Computed values

fluorinated bixbyite In2O3(111) at 10.1 F/nm², etch step *InF4 + HCl(g) → *InF4-Cl + H (on 1 F) (HCl splitting its H-Cl bond), supercell cross-section 1.78 nm² / HSE06-D3(BJ)//r2SCAN+rVV10 (remark: not checked against measurements; the surface has many forms, and lower ones may exist) / adsorption energy E_ads before reaction (negative = exothermic) -0.39 eV
tetragonal Al3Ru2 in I4/mmm, randomly distributed substitutional Ru on Al sites, 12.0 per 100 lattice sites, i.e. 20% of the Al sublattice, ferromagnetic initialization, static lattice, directionally averaged / r2SCAN + Kubo-Greenwood on PBEsol geometries (remark: some moments ended antiparallel, which may not be the lowest order; a cell changed shape, which a film might not allow; this functional tends to overestimate metals' moments) / spin-up residual resistivity (spin parallel to the initial moments) 570 uOhm cm / ρ_0↓ (↓ = spin antiparallel to the starting moments) 560 uOhm cm